Simulation summary

compound & system & functional & remark & intrinsic coercive field from max. dE/dP along the path, forward switching [MV/cm] & intrinsic E$_{c}$ from the steepest slope of the path (backward) [MV/cm] \\
\hline
polar orthorhombic (Pca21) HfO$_{2}$ with 75% Zr on the cation sites, the dopants filling adjacent cation planes in turn, normal to the b axis & free of stress, Zr$_{24}$Hf$_{8}$O$_{64}$ per cell, coherent 180° polarization switching through the tetragonal (t) phase & DFT-LDA & the same calculation in r2SCAN+rVV10 missed its lab check; real films switch at far lower fields & 12.9 & 12.9 \\
wurtzite GaN with Zn on 16.7% of the cation sites and Hf on 16.7% of the cation sites & stress-free, one quasi-random Ga32Zn8Hf8N48 cell, uniform polarization reversal through the layered hexagonal structure & DFT (PBEsol) & the same calculation in r2SCAN+rVV10 missed its lab check; real films switch at far lower fields & 22.7 & 23.8 \\